monolayer InSe stacked on monolayer MoTe2; r2SCAN+rVV10 with HSE06 band edges; conduction band offset (InSe relative to MoTe2) -0.291 eV
monolayer ZrSe2 stacked on monolayer Mo0.5W0.5Se2; r2SCAN+rVV10 with HSE06 band edges; conduction band offset (ZrSe2 relative to Mo0.5W0.5Se2) -1.18 eV